clean Ru(0001), reaction MoCl5 → MoCl4* + Cl* at a full inhibitor layer of acetic acid (bound by AcOH → C2H3O2* + ½ H2; 7.6 per nm²), 1.57 nm² surface unit cell / r2SCAN+rVV10 (remark: not checked against measurements; a product has no bond to the surface, and might desorb; the inhibitors move aside, over an unknown barrier) / reaction energy to the adsorbed products, relative to the separated reactants: -0.44 eV
step in which adsorbed CH3 and adsorbed O react to give adsorbed CH2 and adsorbed OH on Mo(110) / rev-vdW-DF2 (remark: not checked against measurements) / ΔEr (each adsorbed species calculated separately): 0.88 eV